Computed values

Calculations on the (Nb_{Hf}–Sr_{Hf}) defect complex in monoclinic hafnium oxide (P2_1/c) (charge -2, spin 1/2, about C1 symmetry, nucleus: O with 3 Hf at 2.06 to 2.31 Å and 1 Nb at 2.32 Å, 2.32 Å from the atom with the most spin) with HSE06 hybrid DFT (remark: the sign means little, as η is near 1) yield an e²qQ/h for ¹⁷O of 1.14 MHz and an EFG asymmetry (V_xx − V_yy)/V_zz of 0.95. With PBEsol on HSE06 geometries, we obtain for the (Nb_{Zr}–H_{i}) defect complex in m-zirconia (charge -1, spin 1/2, about C1 symmetry, nucleus: O with 3 Zr at 2.15 to 2.20 Å, 1 H at 2.26 Å and 1 Nb at 2.26 Å, 2.26 Å from the atom with the most spin) (remark: the sign means little, as η is near 1) an e²qQ/h for ¹⁷O of 1.01 MHz. Calculations on the (Zn_{Al}–Zn_{Al}) defect complex in α-alumina (charge 0, spin 1, about Ci symmetry, nucleus: O with 4 Al at 1.87 to 2.01 Å, 2.59 Å from the atom with the most spin, mean of 2 alike) with r2SCAN on HSE06 geometries (remark: HSE06, which gave the structure, may spread the hole too far) yield an e²qQ/h for ¹⁷O of 1.39 MHz and a net spin within the atom's Voronoi cell of 0.064 electrons. With r2SCAN on HSE06 geometries, we obtain for the (C_{O}–Sr_{Hf}) defect complex in HfZrO4 (HZO) (Pc) (polar orthorhombic phase, Hf and Zr in alternate (001) planes, charge -1, spin 1/2, on the O site with 2 Hf and 1 Zr at a mean 2.11 Å, about C1 symmetry, nucleus: O with 2 Hf at 2.16 to 2.46 Å and 2 Zr at 2.18 to 2.19 Å, 2.65 Å from the atom with the most spin) an e²qQ/h for ¹⁷O of 1.17 MHz and a net spin within the atom's Voronoi cell of 0.030 electrons.